1. triclinic C10H14CuN2O7S2 (space group P-1): r2SCAN+rVV10 energy above the convex hull 200 meV per atom, atomization energy per atom 4.62 eV/atom, density ρ 1.95 g/cm3
2. monoclinic Ca5Co2Sc2O12 (space group C2): r2SCAN+U energy above the convex hull 71 meV per atom, density ρ 3.90 g/cm3